DFT results

amorphous Al2O3 with one added Ga atom, charge state +2, EF at midgap, averaged over the lowest-energy site of each cell by PBEsol on r2SCAN geometries (remark: not checked against measurements; a learned potential made the glass) -> solution energy referenced to bulk Ga 1.45 eV, E_sol (ref. free Ga atom) -1.61 eV